| Compound | Symmetry | Case | Method | Remark | Surface energy per unit area [J/m²] | experiment |
|---|---|---|---|---|---|---|
| LaCo2Zn5(010) surface | Immm | slab thickness = 10.8 Å | BEEF-vdW | doubtful: it includes the strain energy of another functional's geometry | 1.10 | - |
| SrAgAl2Si(100) surface | Imm2 | slab thickness = 6.3 Å | HISS+SOC | doubtful: it includes the strain energy of another functional's geometry | 1.12 | - |
| AgZn4(001) surface | C2/m | slab thickness = 5.5 Å | HSE12s | doubtful: it includes the strain energy of another functional's geometry | 0.97 | - |
| Co2Ni(001) surface | I4_1/amd | slab thickness = 15.5 Å | DFT (PBEsol) | - | 2.82 | - |
| Sc4PtNi2Au | R-3m | (10-10) surface, 6.6 Å film | DFT (r2SCAN) | - | 1.49 | - |
| Mg3HfTi2N6(010) surface | C2/m | slab thickness = 9.2 Å | DFT (r2SCAN) | - | 2.50 | - |
| Sc3BC3(110) surface | P4/mmm | slab thickness = 11.7 Å | hybrid DFT (HSE06) | doubtful: it includes the strain energy of another functional's geometry | 1.20 | - |
| L21 MgNi2Sb(110) surface | - | slab thickness = 4.3 Å | DFT (r2SCAN) | - | 0.79 | - |
| CaRuBN(100) surface | P4/nmm | slab thickness = 7.1 Å | PET-OMAD-S (machine-learned potential) | - | 1.75 | - |
| InAs | P42/mnm | (001) surface, 10.8 Å film | DFT (PBEsol) | - | 0.51 | InAs (F-43m): surface energy 0.43 J/m² (single crystal, (110) face, indentation) |
| Hf2Rh2In | P4/mbm | (101) surface, 10.3 Å film | DFT (r2SCAN) | - | 1.86 | - |
| Ti7Mn2(001) surface | C2/m | slab thickness = 17.9 Å | hybrid DFT (HSE06) | doubtful: it includes the strain energy of another functional's geometry | 2.07 | - |
| ScAuZnAl(110) surface | F-43m | slab thickness = 6.8 Å | DFT (PBEsol) | - | 1.27 | - |
| CaZrNi2Sb2(11-20) surface | R3m | slab thickness = 4.3 Å | DFT (PBEsol) | - | 1.30 | - |
| Ru3Co2Cu(010) surface | Amm2 | slab thickness = 3.9 Å | DFT (r2SCAN) | doubtful: it includes the strain energy of another functional's geometry | 2.69 | - |
| MgY5Sc4(110) surface | P4/mmm | slab thickness = 9.7 Å | WC | doubtful: it includes the strain energy of another functional's geometry | 1.20 | - |
| Co2PtTe6 | P-31m | (11-20) surface, 10.0 Å film | DFT (r2SCAN) | - | 0.72 | - |
| Zr2TaSi2(100) surface | P4/mbm | slab thickness = 17.1 Å | LDA (VWN) | doubtful: it includes the strain energy of another functional's geometry | 2.92 | - |
| YCu3P2(001) surface | C2/m | slab thickness = 12.7 Å | DFT (PBEsol) | - | 1.09 | - |
| RbTlAu2I4(001) surface | I222 | slab thickness = 13.0 Å | optB88-vdW | doubtful: it includes the strain energy of another functional's geometry | 0.23 | - |
| BaSr4Ca8(110) surface | C2/m | slab thickness = 5.2 Å | MACE-MPA-0 (machine-learned potential) | - | 0.36 | - |
| LaPdGaAl(11-20) surface | R3m | slab thickness = 6.4 Å | hybrid DFT (HSE06) | doubtful: it includes the strain energy of another functional's geometry | 1.27 | - |
| Pd2Au2AgCu2(001) surface | C2/m | slab thickness = 11.8 Å | DFT (PBEsol) | - | 1.59 | - |
| V5Mo2(100) surface | C2/m | slab thickness = 9.0 Å | PET-OMat-S (machine-learned potential) | - | 2.87 | - |